First-principles data

| crystal | space group | case | method | result |
|---|---|---|---|---|
| ScGeSbTe4 | R3m, No. 160 | (0001) in-plane biaxial strain of +3% | rVV10 | total energy per atom referenced to zero strain 11.29 meV per atom; mean in-plane stress σ_∥ (positive = tensile) 1.877 GPa |
| KTlTeSe4 | Cm, No. 8 | (001) in-plane biaxial strain of +0.8% | GGA-PBEsol | total energy per atom referenced to zero strain 0.447 meV per atom; mean in-plane stress σ_∥ (positive = tensile) 0.304 GPa |
| In2GaP3 | P3m1 | -2.25% biaxial strain in the (0001) plane | PBEsol+D3(BJ) | total energy per atom referenced to zero strain 12.27 meV per atom; mean in-plane stress σ_∥ (positive = tensile) -3.733 GPa |
| rhombohedral BaTiO3 | - | +1.6% equibiaxial strain in (11-20), other strain components zero | MACE-MPA-0 (machine-learned potential) | total energy per atom referenced to zero strain 4.954 meV per atom; mean in-plane stress σ_∥ (positive = tensile) 3.456 GPa |
| MgO | P3m1, No. 156 | shear strain of +3.6% between the [1-100] and [11-20] directions | r²SCAN | total energy per atom referenced to zero strain 2.316 meV per atom; stress in shear 1.739 GPa |
| InAlBP3 | Cm | +1.2% uniaxial strain along [010] | r²SCAN | total energy per atom referenced to zero strain 1.144 meV per atom; uniaxial stress (tension positive) 1.678 GPa |
| β-Bi2Ti4O11 | - | uniaxial strain ∥ [010]: +1% | GGA-PBEsol | total energy per atom referenced to zero strain 0.894 meV per atom; uniaxial stress (tension positive) 2.377 GPa |
| wurtzite ZnS | - | shear strain of +0.75% between the [0001] and [1-100] directions | r²SCAN | total energy per atom referenced to zero strain 0.101 meV per atom; stress in shear 0.222 GPa |